formula  system  method  remark  mean reaction energy between zero coverage and this coverage [eV]
Si(111), with one F on each top Si atom, after adsorbing 10.4 F per nm²  reaction F(g) → F(surface), 1.15 nm² cell  HSE06//r²SCAN+rVV10  r2SCAN+rVV10 missed its lab check on metals; a rebuilt layer, which a real surface needn't reach  -4.69